With DFT-r2SCAN, we obtain for Cd1 O8 Rh4 Zn1 (F$\bar{4}$3m, no. 216) (remark: doubtful: it includes the strain energy of another functional's geometry) a formation energy from the elements of -1.11 eV/atom.

Calculations on Ba3Pd6P3Sb2As (Cm) with DFT-PBEsol yield a formation energy from the elements of -0.76 eV/atom.

With PW91, we obtain for As1 Ga5 P4 (Imm2, no. 44) (remark: doubtful: it includes the strain energy of another functional's geometry) a formation energy from the elements of -0.40 eV/atom.

With DFT-PBEsol, we obtain for Au2 Cu1 In3 Ni6 (Pmm2, no. 25) a formation energy from the elements of 0.01 eV/atom.

With DFT-r2SCAN, we obtain for MgCdSe2 (R3m) (remark: doubtful: it includes the strain energy of another functional's geometry) a formation energy from the elements of -1.11 eV/atom.

Calculations on Hf2 S3 Se5 Zr2 (P3m1, no. 156) with DFT (LDA) yield a formation energy from the elements of -1.48 eV/atom.

Calculations on Mo3 Nb1 Ta1 Ti1 (Cmm2, no. 35) with DFT (LDA) yield a formation energy from the elements of -0.10 eV/atom.

Calculations on L12 TaCo3 (Pm-3m) with MS2 (remark: doubtful: it includes the strain energy of another functional's geometry) yield a formation energy from the elements of -0.28 eV/atom.

With DFT (LDA), we obtain for Hf2TiSnS8 (Pm) (remark: doubtful: it includes the strain energy of another functional's geometry) a formation energy from the elements of -1.30 eV/atom.

Calculations on As3 Cd4 Cs1 (R$\bar{3}$m, no. 166) with PET-OMAD-S (machine-learned potential) yield a formation energy from the elements of -0.22 eV/atom.

With PBE+D3(BJ), we obtain for a 2D slab of Bi1 Sb1 Te3 (R3m, no. 160) (1L) a formation energy from the elements of -0.08 eV/atom.

Calculations on N2 Nb1 Ta1 (P$\bar{6}$m2, no. 187) with DFT-PBEsol yield a formation energy from the elements of -1.29 eV/atom.

Calculations on Al2 As1 P1 (P3m1, no. 156) with DFT (LDA) yield a formation energy from the elements of -0.52 eV/atom.

With DFT (LDA), we obtain for a sheet of Mo2SSe3 (C2/m) (1 layer) a formation energy from the elements of -0.75 eV/atom.

Calculations on Pt5 Rh3 (I4/mmm, no. 139) with DFT-PBEsol yield a formation energy from the elements of -0.01 eV/atom.

With PBE+D3(BJ), we obtain for a 2D slab of S5 Se3 Sn4 (Cm, no. 8) (1L) a formation energy from the elements of -0.38 eV/atom.